Computed values

Within PBEsol + Landauer transport, Mo solute at the Σ9 (221)[11̄0] STGB in fcc Cu (on Cu sites, solute coverage 1.3 atoms/nm²) (remark: the same calculation in r2SCAN missed its lab check on pure metals' clean boundaries; what a magnetic solute adds depends strongly on the functional; the functionals differ on the solute's moment; may not be converged; its magnetic state is unsure) is found to have a specific resistance of one spin channel alone (spin up) of 1.12 fΩ m² and a specific resistance of one spin channel alone (spin down) of 1.12 fΩ m².
Within PBEsol + Landauer transport, the bcc W(110) metal-to-metal contact with an interfacial layer of melt-quenched WO₂, ca. 7 Å thick (lowest-energy of 3 small samples, layers listed bottom to top, close-packed rows parallel) (remark: the same calculation in r2SCAN missed its lab check on sharp joins of pure metals; a learned potential made the glass; the film has reacted with the leads) is found to have a specific resistance of one spin channel alone (spin up) of 16.6 fΩ m² and a specific resistance of one spin channel alone (spin down) of 14.4 fΩ m².
the Σ13 (510)[001] symmetric tilt grain boundary in CsCl-type RuAl was studied in PBEsol + Landauer transport (remark: the same calculation in r2SCAN missed its lab check on pure metals' clean boundaries; its magnetic state is unsure), where its specific resistance of one spin channel alone (spin up) equals 1.23 fΩ m² and its specific resistance of one spin channel alone (spin down) equals 1.20 fΩ m².
Co at the Σ5 (210)[001] symmetric tilt grain boundary in fcc Rh (on Rh sites, solute coverage 1.24 atoms/nm²) was studied in r²SCAN + Landauer transport (remark: this method missed its lab check on pure metals' clean boundaries; what a magnetic solute adds depends strongly on the functional; may not be converged), where its specific resistance of one spin channel alone (spin up) equals 0.712 fΩ m² and its specific resistance of one spin channel alone (spin down) equals 0.695 fΩ m².
Within LDA + Landauer transport, the bcc Mo(110) / about 7 Å of melt-quenched Mo2O5 / bcc Mo(110) junction (the lowest in energy of 3 small samples, listed from the bottom up, close-packed rows parallel) (remark: the same calculation in r2SCAN missed its lab check on sharp joins of pure metals; a learned potential made the glass; the film has reacted with the leads; its magnetic state is unsure) is found to have a specific resistance of one spin channel alone (spin up) of 9.99 fΩ m² and a specific resistance of one spin channel alone (spin down) of 9.99 fΩ m².
Mn_Si substitution at the Σ11 (113)[11̄0] STGB in CaF2-type CoSi₂ (solute coverage 1.07 atoms/nm²) was studied in r²SCAN + Landauer transport (remark: this method missed its lab check on pure metals' clean boundaries; what a magnetic solute adds depends strongly on the functional; may not be converged), where its specific resistance of one spin channel alone (spin up) equals 3.00 fΩ m² and its specific resistance of one spin channel alone (spin down) equals 3.49 fΩ m².
Within LDA + Landauer transport, Co at the (11-22)[1-100] symmetric tilt grain boundary in hcp Ru (substituting for Ru, 4.23 solute atoms per nm²) (remark: the same calculation in r2SCAN missed its lab check on pure metals' clean boundaries; the functionals differ widely on the added resistance; what a magnetic solute adds depends strongly on the functional; the functionals differ on the solute's moment; may not be converged; its magnetic state is unsure) is found to have a specific resistance of one spin channel alone (spin up) of 0.880 fΩ m² and a specific resistance of one spin channel alone (spin down) of 0.880 fΩ m².
Mn substituting for Al at the Σ3 (112)[1-10] symmetric tilt grain boundary in CsCl-type NiAl (2.49 solute atoms per nm²) was studied in LDA + Landauer transport (remark: the same calculation in r2SCAN missed its lab check on pure metals' clean boundaries; the functionals differ widely on the added resistance; what a magnetic solute adds depends strongly on the functional; may not be converged), where its specific resistance of one spin channel alone (spin up) equals 0.636 fΩ m² and its specific resistance of one spin channel alone (spin down) equals 1.10 fΩ m².
the bcc Mo(110)/O/bcc Mo(110) junction with 44.5 O atoms per nm² (stack given from the bottom upwards, close-packed rows aligned) was studied in LDA + Landauer transport (remark: the same calculation in r2SCAN missed its lab check on sharp joins of pure metals; an idealized interface; its magnetic state is unsure; a lower structure may exist), where its specific resistance of one spin channel alone (spin up) equals 12.5 fΩ m² and its specific resistance of one spin channel alone (spin down) equals 12.5 fΩ m².
the B20 CoSi(001) / 7 atomic planes of Ti-terminated rock-salt TiN(111) / B20 CoSi(001) junction (listed from the bottom up, matched at 5:12:5 surface cells, strained by up to 2.4%, each crystal's close-packed rows turned from the last one's by 7° then 7°) was studied in LDA + Landauer transport (remark: the same calculation in r2SCAN missed its lab check on sharp joins of pure metals; an idealized interface; may not be converged; sensitive to the cell, as the crystal has few channels; its magnetic state is unsure), where its specific resistance of one spin channel alone (spin up) equals 98.2 fΩ m² and its specific resistance of one spin channel alone (spin down) equals 98.2 fΩ m².
Within r²SCAN + Landauer transport, Mn on the Cu site at the (101)[010] symmetric tilt grain boundary of θ-CuAl₂ (solute coverage 4.34 atoms/nm²) (remark: this method missed its lab check on pure metals' clean boundaries; a lower structure of the clean boundary exists; the solute hardly binds there; the solute's site lies off the boundary plane; the functionals differ widely on the added resistance; what a magnetic solute adds depends strongly on the functional; the functionals differ on the solute's moment; may not be converged) is found to have a specific resistance of one spin channel alone (spin up) of 1.69 fΩ m² and a specific resistance of one spin channel alone (spin down) of 2.21 fΩ m².
an interlayer of oxygen (28.6 atoms/nm²) sandwiched between two (001) surfaces of B20-type CoSi (stack given from the bottom upwards, close-packed rows aligned) was studied in r²SCAN + Landauer transport (remark: this method missed its lab check on sharp joins of pure metals; an idealized interface; may not be converged; sensitive to the cell, as the crystal has few channels; tunneling, so only an order of magnitude; a lower structure may exist), where its specific resistance of one spin channel alone (spin up) equals 78100 fΩ m² and its specific resistance of one spin channel alone (spin down) equals 64600 fΩ m².